A surface Ru atom (bonded to 6 Al and 4 Ru, and to Cl and Nb of the adsorbate; 0.2 Å above the adsorbate-free surface's top heavy atom) beside reacted NbCl5 (split into Cl3Nb (on Al and Ru) and 2 × Cl (on Al and Ru)) on clean RuAl(110) surface (surface coverage 1.00 nm⁻²) was studied in r²SCAN ΔSCF on r²SCAN+rVV10 geometries (remark: its lab check passed, but had no case like this; other products may be lower), where its Ru 3d5/2 relative binding energy (substrate line set to zero) equals 0.34 eV, its Ru 3d5/2 BE shift from the substrate line (initial-state part only) equals 0.34 eV and its final-state term of ΔEB(Ru 3d5/2) relative to the substrate peak equals 0.00 eV.